| crystal | space group | case | functional | mean lattice thermal conductivity at 300 K by the Boltzmann equation in r2SCAN, with one element's mass changed [W/(m K)] | lattice thermal conductivity in its best direction at 300 K by the Boltzmann equation in r2SCAN, with one element's mass changed [W/(m K)] | lattice thermal conductivity in its worst direction at 300 K by the Boltzmann equation in r2SCAN, with one element's mass changed [W/(m K)] | ratio of the best direction's lattice thermal conductivity to the worst's at 300 K by the Boltzmann equation in r2SCAN, with one element's mass changed | mean lattice thermal conductivity with one isotope of each element at 300 K by the Boltzmann equation in r2SCAN, with one element's mass changed [W/(m K)] | mean width of the phonons, as a share of their frequency, at 300 K by the Boltzmann equation in r2SCAN, with one element's mass changed [%] |
|---|---|---|---|---|---|---|---|---|---|
| alpha-LiAlO2 | R-3m | temperature: 300, mass of: Li, mass: 1.0 | Boltzmann equation in r2SCAN, with Li's mass set to 1 | 51.15 | 64.36 | 24.71 | 2.60 | 51.28 | 0.90 |
| monoclinic Cu₂HgGeSeS₃ | Cm | temperature: 300, mass of: Hg, mass: 65.4 | Boltzmann equation in r2SCAN, with Hg's mass set to 65.4 | 2.50 | 2.92 | 1.83 | 1.60 | 2.51 | 3.92 |